Simulation summary

B$_{2}$S$_{5}$Sr$_{2}$ (P1, triclinic) by r2SCAN and r2SCAN+rVV10 (remark: signs depend on the cell's orientation) => ionic part of the EO coefficient r$_{53}$ -0.88 pm/V, ionic part of the EO coefficient r$_{31}$ -0.29 pm/V, ionic part of the EO coefficient r$_{32}$ -0.15 pm/V, ionic part of the EO coefficient r$_{13}$ -1.50 pm/V, ionic part of the EO coefficient r$_{43}$ 0.13 pm/V, ionic part of the EO coefficient r$_{21}$ 0.29 pm/V
C14H20Cl2N2Na2O7S2 (C2) by r2SCAN+rVV10 and r2SCAN (remark: signs depend on the cell's orientation) => piezoelectric tensor component e$_{14}$ 0.00 C/m², piezoelectric tensor component e$_{16}$ 0.02 C/m², piezoelectric tensor component e$_{21}$ 0.08 C/m², piezoelectric tensor component e$_{22}$ -0.02 C/m², piezoelectric tensor component e$_{23}$ -0.05 C/m², piezoelectric tensor component e$_{25}$ -0.03 C/m²
AsBeGeP (Cc, monoclinic) by r2SCAN (remark: signs depend on the cell's orientation) => piezoelectric tensor component e$_{11}$ -0.05 C/m², piezoelectric tensor component e$_{12}$ -0.04 C/m², piezoelectric tensor component e$_{13}$ -0.05 C/m², piezoelectric tensor component e$_{15}$ 0.15 C/m², piezoelectric tensor component e$_{24}$ -0.14 C/m², piezoelectric tensor component e$_{26}$ 0.02 C/m²
Sr2LaTaO6 (P21/c) by r2SCAN (remark: without LO-TO splitting) => highest Γ-point phonon frequency 766 cm⁻¹
HfO$_{6}$Ti$_{2}$ (C2/m, monoclinic) by r2SCAN => average volume per atom 11.5 Å³/atom
SrAs (P-62m), at 600 K by r2SCAN+rVV10 => κ$_{ph}$ ∥ a 2.2 W m-1 K-1, LTC along the b-axis 2.2 W m-1 K-1, κ$_{L}$ along c 2.2 W m-1 K-1
As$_{2}$CaO$_{6}$ (P$\bar{3}$1m, trigonal), at 600 K by r2SCAN => lattice component of thermal conductivity (κ$_{l}$) 8.0 W m-1 K-1, isotopically pure lattice thermal conductivity 8.0 W m-1 K-1, κ$_{lat}$ (grain size 100 nm) 6.4 W m-1 K-1, phononic thermal diffusivity 2.5 mm²/s, isochoric heat capacity per unit volume 3.24 MJ/(m³ K), heat-capacity-weighted mean anharmonic linewidth relative to frequency (%) 1.9
Li2AuTl (F-43m) by r2SCAN + spin-orbit coupling (remark: The undoped crystal's own electrons and holes change the coefficient by 10 μV/K or more up to 10²¹ per cm³ at 300 K, up to 10²¹ at 600 K and up to 10²¹ at 900 K, and the second set's often at heavier doping and lower temperature too. Those values, of which some even have their sign reversed, hang on the overlap, and on giving electrons and holes the same relaxation time. r2SCAN can close a real gap. HSE06 gives these bands no gap) => Seebeck coefficient at zero doping and 300 K with 1/τ(E) ∝ DOS(E) -2 uV/K, Seebeck coefficient at zero doping and 600 K with 1/τ(E) ∝ DOS(E) -4 uV/K, Seebeck coefficient at zero doping and 900 K with 1/τ(E) ∝ DOS(E) -7 uV/K